Simulation summary

compound  symmetry  system  functional  remark  result
Mo(110) (A2, bcc) with a thin melt-quenched MoO3 cap  -  layer atom density 43 per nm², sample mean (N = 2), simulation cell area 112 Å²  DFT-r2SCAN  not checked against measurements; a learned potential made the layer; a lower electronic state was found but not used  fraction of reflected electrons with conserved in-plane wavevector 0.44; share of reflected electrons that change band 0.37
gas-phase dissociation MoCl5(NHMe) → MoCl4(NHMe) + Cl  -  -  r²SCAN-D4//ωB97X-D3(BJ)  not checked against measurements  bond strength (BDE, 0 K) 1.64 eV
isolated system of one neutral phosphorus atom and one neutral germanium atom  -  zero of energy at infinitely separated atoms, lowest electronic state obtained  scalar-relativistic r²SCAN  not checked against measurements  potential energy of interaction with the atoms 0.2 Å apart 9091.9 eV; potential energy of interaction with the atoms 0.25 Å apart 5676.7 eV; potential energy of interaction with the atoms 0.3 Å apart 3680.1 eV; potential energy of interaction with the atoms 0.35 Å apart 2480.1 eV; potential energy of interaction with the atoms 0.4 Å apart 1741.9 eV; potential energy of interaction with the atoms 0.45 Å apart 1270.4 eV
missing O atom with N added, near the boundary of amorphous HfO2 on amorphous In2O3  -  a-HfO2 side of interface 1, d = 1.0 Å  DFT-HSE06  one site in one model  integrated spin density in charge state +4 1 μB; shortest bond distance from the N atom, to a neighbouring O, charge state +4 1.315 Å; net atomic charge on the N atom from IAO population analysis, charge state +4 0.14 e; largest atomic Hirshfeld spin population, on N, charge state +4 0.53 μB
amorphous Al2O3 with 7.2 OH per nm²  -  reaction Mo(cht)(CO)3 → Mo(cht)(CO)2* + CO (Mo(cht)(CO)3 = tricarbonyl(cycloheptatriene)molybdenum), 1.11 nm² cell  r²SCAN+rVV10  this method missed its lab check on barriers; one patch of a glass that a learned potential made; the slab has a lower form  reaction barrier from the adsorbed state 1.37 eV; E_TS relative to the separated reactants 0.20 eV
amorphous InGaZnO4 with 6.9 OH per nm²  -  surface O atom (bonded to H and Ga, and to Mo of the adsorbate; 0.4 Å below the adsorbate-free surface's top heavy atom) beside the adsorbed product of the step O-H* + MoO2Cl2 → O-MoO2Cl* + HCl, coverage 0.86 per nm²  PBEsol ΔSCF on r²SCAN+rVV10 geometries  its lab check passed, but had no case like this; one small patch, and a learned potential made the glass; the surface is metastable, as it has a lower form; the product may have lower forms  O 1s core-electron binding energy (CEBE) from the adsorbate-free substrate's vacuum level on a scale anchored to one measured line 537.06 eV; O 1s relative binding energy (substrate line set to zero) 2.41 eV
gas-phase reaction AlH3 + HF → AlH2F + H2  -  -  ωB97M-V//PBE0-D3(BJ)  not checked against measurements; the reactants first form a complex; the barrier from the reactants' complex may be much higher  one-step activation enthalpy at 298 K relative to the separated reactants -35.5 kJ mol⁻¹; activation Gibbs energy ΔG‡ at 298 K and 1 bar for a single step, with separated reactants as the zero of energy 1 kJ mol⁻¹; activation Gibbs energy ΔG‡ at 500 K and 1 bar for a single step, with separated reactants as the zero of energy 26 kJ mol⁻¹; activation Gibbs energy ΔG‡ at 700 K and 1 bar for a single step, with separated reactants as the zero of energy 52 kJ mol⁻¹
reaction cyclo[CCHCHCHCHCH]* → cyclo[CCCHCHCHCH]* + H* on Mo/N-terminated β-Mo2N(001)  -  -  RPBE//rev-vdW-DF2  -  activation energy from the adsorbed reactant 0.42 eV
Y/F co-substituted polar orthorhombic HfO2, Y at 12.5% of the cation sublattice and F at 6.25% of the anion sublattice  -  fully relaxed, single Hf28Y4O60F4 SQS  r²SCAN+rVV10  not checked against measurements  unit-cell dimension a 5.258 Å; lattice constant b 5.064 Å; c-axis length 5.100 Å
reaction Hf(N(CH3)2)2* → Hf(CH3NCH2)(N(CH3)2)* + H* on Si-terminated HfSi(210) (axes b < c < a)  -  -  rev-vdW-DF2  the barrier may be too low, as DFT didn't follow the whole path  carbon-hydrogen distance in the activated complex (bond being broken) 1.56 Å; imaginary frequency of the transition state (magnitude, rigid slab) 1087 cm-1; transition-state net Bader charge of the adsorbate -0.18 e; change in forward activation energy on including zero-point energy -0.15 eV
4H-CSi  -  F–vacancy defect pair (F_i–V_Si), 4H polytype, charge -2, spin 1/2, on the quasi-cubic site of Si, about Cs symmetry, nucleus: C with 4 Si at 1.87 to 1.90 Å, 2.94 Å from the atom with the most spin, mean of 2 alike  r²SCAN on HSE06 geometries  in a test radical the isotropic part was over 25% off the all-electron value  isotropic HFCC for ¹³C 6.50 MHz; dipolar ¹³C hyperfine coupling constant T (A∥ = a_iso + 2T) 1.57 MHz
r-TiO2 (rutile phase)  -  (111) thin film, in-plane strain 25% of that for lattice matching to MoO2, film space group C2/c  HSE06 on r²SCAN+rVV10 geometries  not checked against measurements  calculated energy gap 3.43 eV
Ge  Fd-3m  ordered alloy with Sn on 1 of 8 Ge sites, neutral Ge7Sn cell of symmetry P-43m, in tension along [111], other stresses relaxed  RPBE  -  true tensile stress σ at ε = 1% 0.97 GPa; true tensile stress σ at ε = 2.5% 2.42 GPa; true tensile stress σ at ε = 5% 4.61 GPa; true tensile stress σ at ε = 7.5% 6.47 GPa; true tensile stress σ at ε = 10% 8.00 GPa; true tensile stress σ at ε = 12.5% 9.16 GPa
MeSH adsorbed on bare Ir(111)  -  adsorbed without dissociation, 0.98/nm²  r²SCAN+rVV10  -  surface deformation energy 0.11 eV; E_def(adsorbate) 0.01 eV; interaction energy between the distorted adsorbate and distorted surface -1.73 eV; non-local van der Waals contribution to the adsorption energy -0.35 eV; zero-point vibrational energy difference upon adsorption 0.06 eV; highest harmonic wavenumber of the adsorbate 3133 cm-1
one Kr atom on free-standing monolayer h-BN with a six-atom hole (one ring) whose 6 rim atoms each carry one H  -  translocation transition state  r²SCAN+rVV10  -  largest shift in position of a sheet atom 1.59 Å; distortion energy of the sheet 1.23 eV; total magnetic moment 0.00 μB
Σ9 (114)[1-10] symmetric tilt grain boundary in fluorite NiSi2  -  -  PBEsol + Landauer transport  the same calculation in r2SCAN missed its lab check on pure metals' clean boundaries; a lower structure may exist  area-specific resistance 3.74 fΩ m²; mean electron reflectance 68.0 %; areal Landauer conductance 0.1820 ×10¹⁵ S/m²
stack of SiO2 on the polar faces of 4H-SiC  -  interface 2, the C face, (000-1), of 4H-SiC against SiO2  TASK  one small model of the interface; the same calculation in HSE06 missed its lab check  valence band offset (VBM of 4H-SiC less that of amorphous SiO2) 2.10 eV; conduction band offset (CBM of amorphous SiO2 less that of 4H-SiC) 3.44 eV
Si(111) with a full layer of Cl, one on each top Si atom  -  etch step (*Si)3SiCl + HCl(g) → (*Si)2SiCl2 + *SiH (HCl breaking the Si-Si back bond), cell area 1.15 nm²  r²SCAN+rVV10  not checked against measurements; other bonds change too  ΔE_rxn (separated reactants → product) 1.11 eV
monoclinic HfO2  P21/c  H–H defect pair (H_i–H_i), spin magnetic moments of 0 and 1 μB in charge states 0 and -1, respectively  DFT-r2SCAN  one charge is never the lowest (negative U); one vibration describes it poorly; one charge would lose its carrier to a band; such values missed their lab check  mean number of phonons emitted (Huang–Rhys factor) on relaxing in charge state 0 from the charge -1 geometry 16; 1D effective phonon energy ħΩ, charge 0, 0/-1 CCD 90 meV; 1D effective phonon energy ħΩ, charge -1, 0/-1 CCD 70 meV
O on Te's site beside a vacancy of Te across the layer in free-standing monolayer 2H-MoTe2  -  -  rev-vdW-DF2  such values missed their lab check  (2+/+) charge transition level above the VBM -0.51 eV; (2+/+) charge transition level below the CBM 1.62 eV; absolute (+2/+1) transition level (vacuum level = 0) -5.59 eV; (+/0) charge transition level above the VBM -0.19 eV; (+/0) charge transition level below the CBM 1.30 eV; absolute (+1/0) transition level (vacuum level = 0) -5.27 eV
gaseous SrBr2  -  name: strontium dibromide  ωB97M-V//ωB97X-D3(BJ)  not checked against measurements  vertical ionization energy 9.79 eV; adiabatic ionization energy (AIE) 8.76 eV; vertical electron affinity 0.87 eV; EA_adiab 1.06 eV; vertical detachment energy of the anion 1.19 eV
cubic diamond (C)  -  In at a substitutional site (In_C), q = +1, 2 unpaired spins  PBEsol (partly with r²SCAN force constants) + T-matrix  not checked against measurements; leaves out scattering by the defect's spin or reorientation; rough, as its spin state depends on the k-points  phonon-scattering resonance frequency f_res 5.2 THz
O in fcc Rh (at the Σ3 (111)[1-10] coherent twin STGB)  -  interstitial impurity, 1.33 impurity atoms per nm²  DFT-r2SCAN  the solute's site lies off the boundary plane  minimum O-Rh distance 1.91 Å; Bader charge of the O solute -0.87 e; extra boundary-normal displacement of the grains compared with the clean boundary (positive = expansion) 0.09 Å
amorphous GaF3 (a-GaF3)  -  reaction Ga* + 3 F* + 3 Hhfac(g) → Ga vacancy + Ga(hfac)3(g) + 3 HF(g) at a top Ga atom (originally bonded to 5 F), cell area 1.39 nm²  ωB97M-V//r²SCAN+rVV10  r2SCAN+rVV10 missed its lab check on which materials etch; one site of one small amorphous model  net reaction energy per atom removed 1.38 eV